Task: estimate the r2SCAN+rVV10 result for BaSb2 (P6/mmm).
Answer: magnetic moment 0.0 μB/atom

Task: estimate the r²SCAN result for HoNiPb5 (Cmcm) (remark: 4f moments left out).
Answer: magnetic moment 0.0 μB/atom

Q: What does r²SCAN give for Ga2Pt (#62)?
A: The magnetic moment is 0.0 μB/atom.

Task: estimate the r²SCAN result for WSnRaO6 (#76).
Answer: magnetic moment 0.0 μB/atom

Task: estimate the r2SCAN+U result for PdMnTeO6 (#149).
Answer: magnetic moment 0.0 μB/atom

Q: What does r2SCAN+rVV10 give for WBaC2 (#1) (remark: the magnetic order is undecided)?
A: The magnetic moment is 0.0 μB/atom.

Q: What does r2SCAN+U give for Hf2InFeO6 (#73) (remark: the magnetic order is undecided)?
A: The magnetic moment is 0.0 μB/atom.

Task: estimate the r²SCAN result for WSnSr2O6 (#14).
Answer: magnetic moment 0.0 μB/atom

Task: estimate the HSE06 result for WVCsO6 (#46).
Answer: magnetic moment 0.0 μB/atom

Task: estimate the r²SCAN result for Ge3WN6 (#8).
Answer: magnetic moment 0.0 μB/atom

Task: estimate the r²SCAN result for IrCu2O4 (#4).
Answer: magnetic moment 0.0 μB/atom

Q: What does r²SCAN give for VTi2CN2 (#160)?
A: The magnetic moment is 0.0 μB/atom.

Q: What does r²SCAN give for Na4RuO5 (C2)?
A: The magnetic moment is 0.0 μB/atom.

Q: What does r²SCAN give for CuNiV2 (#40)?
A: The magnetic moment is 0.3 μB/atom.

Task: estimate the r²SCAN result for Be8MgC3N2 (#119).
Answer: magnetic moment 0.0 μB/atom

Task: estimate the r²SCAN result for Ga2BeGeN4 (#33).
Answer: magnetic moment 0.0 μB/atom

Task: estimate the r2SCAN+U+rVV10 result for Cs2MgV8Si16O46 (P1) (remark: the magnetic order is undecided).
Answer: magnetic moment 0.0 μB/atom

Task: estimate the r²SCAN result for MnZrLuB6 (#51).
Answer: magnetic moment 0.0 μB/atom

Q: What does r²SCAN give for V2Fe2CoZnO10 (#31)?
A: The magnetic moment is 0.0 μB/atom.

Q: What does r2SCAN+U give for Co2AgO4 (#12)?
A: The magnetic moment is 0.0 μB/atom.

Q: What does r²SCAN give for MoV4S8 (#8)?
A: The magnetic moment is 0.0 μB/atom.

Task: estimate the r2SCAN+U result for Fe22Mg7O40 (#8).
Answer: magnetic moment 1.2 μB/atom

Q: What does r2SCAN+U give for MnF3 (manganese(III) fluoride) (#88)?
A: The magnetic moment is 1.0 μB/atom.

Task: estimate the r²SCAN result for Cr2MnGe (I4/mmm).
Answer: magnetic moment 0.7 μB/atom

Q: What does r2SCAN+U give for Mn2CaGeN4 (#14)?
A: The magnetic moment is 0.0 μB/atom.

Task: estimate the rev-vdW-DF2 result for N4S4O3 (#14).
Answer: magnetic moment 0.0 μB/atom

Task: estimate the r2SCAN+U result for Mn4Fe6O15 (C2/c).
Answer: magnetic moment 0.0 μB/atom

Task: estimate the r²SCAN result for Ga2SrBaSe5 (#14).
Answer: magnetic moment 0.0 μB/atom

Task: estimate the r²SCAN result for AuSr3PO2 (#25) (remark: the magnetic order is undecided).
Answer: magnetic moment 0.0 μB/atom

Q: What does r²SCAN give for La2PdIrO6 (Ima2)?
A: The magnetic moment is 0.1 μB/atom.

Q: What does r2SCAN+rVV10 give for ZrAs2O5 (#1)?
A: The magnetic moment is 0.0 μB/atom.

Task: estimate the r²SCAN result for CdPd11Ni4Se2 (#123) (remark: the magnetic order is undecided).
Answer: magnetic moment 0.2 μB/atom